Simulation summary

formula & symmetry & method & remark & energy of mixing ΔE_mix (reference states: InTe and GaTe, both in space group I4/mcm) [meV atom⁻¹] \\
\hline
ordered In₀.₅Ga₀.₅Te & I222 & PBEsol & doubtful: the cell and its end members may not have kept one structure & 8.589 \\